Computed values

TASK run on interstitial O near the interface of amorphous SiO2 on amorphous InGaZnO4, 3.2 Å into the amorphous InGaZnO4 from interface 2, bonded to 2 In + 1 O at charge +1, bonded to 3 In + 1 Zn at charge -2 (remark: one site in one model; a metastable level in HSE06; the glass itself may hold the carrier; the same calculation in HSE06 missed its lab check) finished: Fermi level above the amorphous InGaZnO4 VBM at which charge states -1 and -2 have equal formation energy = 0.64 eV